barium divanadate (space group P$\bar{1}$, triclinic) by DFT (r2SCAN) => mean Bader charge (Ba) 1.67 e, mean Bader charge (V) 2.22 e, mean Bader charge (O) -1.11 e
CaPd3S4 (space group Pm-3n) by DFT (r2SCAN) => mean Bader charge (Ca) 1.52 e, mean Bader charge (Pd) 0.37 e, mean Bader charge (S) -0.66 e
Ca-Rh-Zn compound Ca$_3$RhZn$_8$ (space group R3m, rhombohedral) by DFT (r2SCAN) => mean Bader charge (Ca) 1.29 e, mean Bader charge (Rh) -0.77 e, mean Bader charge (Zn) -0.39 e
Mg-Ir-In compound Mg$_2$IrIn (space group P4/mmm, tetragonal) by DFT (r2SCAN) => mean Bader charge (Mg) 1.59 e, mean Bader charge (Ir) -2.39 e, mean Bader charge (In) -0.78 e
Sc-Cu-Zn compound ScCu$_2$Zn$_4$ (space group I4/mmm, tetragonal) by DFT (r2SCAN) => mean Bader charge (Sc) 1.52 e, mean Bader charge (Cu) -0.21 e, mean Bader charge (Zn) -0.27 e
CrV$_2$O$_6$ (chromium vanadium oxide) (space group C2/m, monoclinic) by r2SCAN+U => mean Bader charge (Cr) 1.91 e, mean Bader charge (V) 2.29 e, mean Bader charge (O) -1.08 e
monostrontium ruthenate (space group Cm, monoclinic) by DFT (r2SCAN) => mean Bader charge (Sr) 1.66 e, mean Bader charge (Ru) 1.72 e, mean Bader charge (O) -1.13 e
Ti2Ta2C3 (space group C2/m) by DFT (r2SCAN) => mean Bader charge (Ti) 1.64 e, mean Bader charge (Ta) 1.34 e, mean Bader charge (C) -1.98 e
YOsGeSi (space group P2$_1$/m, monoclinic) by DFT (r2SCAN) => mean Bader charge (Y) 1.72 e, mean Bader charge (Os) -1.96 e, mean Bader charge (Ge) -0.75 e, mean Bader charge (Si) 1.00 e
Y$_2$Co$_2$SnGeC (space group Cm, monoclinic) by DFT (r2SCAN) => mean Bader charge (Y) 1.71 e, mean Bader charge (Co) -0.18 e, mean Bader charge (Sn) -0.76 e, mean Bader charge (Ge) -0.90 e, mean Bader charge (C) -1.39 e
La$_8$P$_3$Te$_4$S (space group R$\bar{3}$m, rhombohedral) by r2SCAN+rVV10 => mean Bader charge (La) 1.58 e, mean Bader charge (P) -1.91 e, mean Bader charge (Te) -1.34 e, mean Bader charge (S) -1.56 e
La$_8$Co$_2$S (lanthanum cobalt sulfide) (space group C2/m, monoclinic) by DFT (r2SCAN) => mean Bader charge (La) 0.60 e, mean Bader charge (Co) -1.65 e, mean Bader charge (S) -1.50 e